DFT results

According to ωB97M-V//ωB97X-D3(BJ), the gas-phase dissociation HCOOMe⁻ (in loosely held pieces) → CH2OCHO + H⁻ (parent molecule: methyl formate) (remark: not checked against measurements; the ion is at best metastable) has a fragmentation energy at 0 K of 3.23 eV.
According to ωB97M-V//ωB97X-D3(BJ), the gas-phase dissociation GaMeF⁻ → GaMe + F⁻ (remark: not checked against measurements) has a fragmentation energy at 0 K of 2.29 eV.
At the ωB97M-V//ωB97X-D3(BJ) level, the reaction TaHF3⁺(g) → TaHF2(g) + F⁺(g) (remark: not checked against measurements; a ground state's spin is unsure) shows a fragmentation energy at 0 K of 15.78 eV.
According to ωB97M-V//ωB97X-D3(BJ), the Cl⁻ + TaH2Cl2 dissociation channel of isolated TaH2Cl3⁻ (remark: not checked against measurements) has a fragmentation energy at 0 K of 2.43 eV.
At the ωB97M-V//ωB97X-D3(BJ) level, the gas-phase dissociation SiMe2(OEt)⁺ → SiMe2 + OEt⁺ (rearranged) (remark: not checked against measurements) shows a fragmentation energy at 0 K of 4.10 eV.
At the ωB97M-V//ωB97X-D3(BJ) level, anion dissociation (SiH2I2⁻ → SiHI2⁻ + H, gas phase) (remark: not checked against measurements) shows a fragmentation energy at 0 K of 1.95 eV.
According to ωB97M-V//ωB97X-D3(BJ), F loss from C2F5COF⁺ to give CF3CF2CO⁺ in the gas phase (parent molecule: pentafluoropropionyl fluoride) (remark: not checked against measurements) has a fragmentation energy at 0 K of 1.55 eV.
According to ωB97M-V//ωB97X-D3(BJ), the gas-phase dissociation TaMeCl3⁻ → TaMeCl2 + Cl⁻ (remark: not checked against measurements; a ground state's spin is unsure) has a fragmentation energy at 0 K of 2.53 eV.
According to ωB97M-V//ωB97X-D3(BJ), the H⁻ + SiClBr dissociation channel of isolated SiHClBr⁻ (remark: not checked against measurements) has a fragmentation energy at 0 K of 3.64 eV.
According to ωB97M-V//ωB97X-D3(BJ), H2O loss from the weakly bound gas-phase complex SnCl4(OH2)⁻ to give SnCl4⁻ (remark: not checked against measurements) has a fragmentation energy at 0 K of 0.33 eV.
At the ωB97M-V//ωB97X-D3(BJ) level, the O⁻ + GeI2 dissociation channel of isolated GeOI2⁻ (remark: not checked against measurements) shows a fragmentation energy at 0 K of 4.71 eV.
At the ωB97M-V//ωB97X-D3(BJ) level, the gas-phase dissociation In(NMe2)3⁺ → In(NMe2)2⁺ + NMe2 (remark: not checked against measurements; a ground state's spin is unsure) shows a fragmentation energy at 0 K of 1.69 eV.
At the ωB97M-V//ωB97X-D3(BJ) level, the gas-phase dissociation WOF4(NHMe2)⁺ (in loosely held pieces) → WF4(NHMe2) + O⁺ (remark: not checked against measurements) shows a fragmentation energy at 0 K of 11.68 eV.
According to ωB97M-V//ωB97X-D3(BJ), the gas-phase dissociation ZrCpH2⁻ → ZrH2⁻ + Cp (remark: not checked against measurements) has a fragmentation energy at 0 K of 4.67 eV.
At the ωB97M-V//ωB97X-D3(BJ) level, the gas-phase dissociation Mg(NH2)(NEtMe)⁺ → Mg(NEtMe)⁺ (rearranged) + NH2 (remark: not checked against measurements) shows a fragmentation energy at 0 K of 3.08 eV.
According to ωB97M-V//ωB97X-D3(BJ), the gas-phase dissociation HfCl⁻ → Hf + Cl⁻ (remark: not checked against measurements; includes a large, rough spin-orbit shift; an atom's spin-orbit lowering may be too small) has a fragmentation energy at 0 K of 1.82 eV.
At the ωB97M-V//ωB97X-D3(BJ) level, cleavage of the free Ru(OH) cation into Ru⁺ and a neutral OH fragment (remark: not checked against measurements; an atom's spin-orbit lowering may be too small) shows a fragmentation energy at 0 K of 2.65 eV.
According to ωB97M-V//ωB97X-D3(BJ), the gas-phase dissociation Hf(NMe2)2(OH)⁻ → Hf(NMe2)(OH) + NMe2⁻ (remark: not checked against measurements) has a fragmentation energy at 0 K of 3.42 eV.
At the ωB97M-V//ωB97X-D3(BJ) level, the H⁻ + GeH2 dissociation channel of isolated GeH3⁻ (remark: not checked against measurements) shows a fragmentation energy at 0 K of 3.23 eV.
According to ωB97M-V//ωB97X-D3(BJ), the unimolecular decomposition of the isolated ScO(OH) cation to ScO + OH⁺ (remark: not checked against measurements) has a fragmentation energy at 0 K of 9.04 eV.
At the ωB97M-V//ωB97X-D3(BJ) level, loss of neutral OH from GeCl(OH)2⁻ to form GeCl(OH)⁻ in the gas phase (remark: not checked against measurements) shows a fragmentation energy at 0 K of 4.39 eV.
According to ωB97M-V//ωB97X-D3(BJ), H loss from RhH(CO)4⁺ to give Rh(CO)4⁺ in the gas phase (remark: not checked against measurements) has a fragmentation energy at 0 K of 1.40 eV.
According to ωB97M-V//ωB97X-D3(BJ), the O⁻ + Fe(OH) dissociation channel of isolated FeO(OH)⁻ (remark: not checked against measurements; unsure, as CCSD(T) disagrees; a ground state's spin is unsure) has a fragmentation energy at 0 K of 5.10 eV.
According to ωB97M-V//ωB97X-D3(BJ), [SnCl2(CO)]⁻ (loose complex) → Cl⁻ + SnCl(CO) in the gas phase (remark: not checked against measurements) has a fragmentation energy at 0 K of 1.88 eV.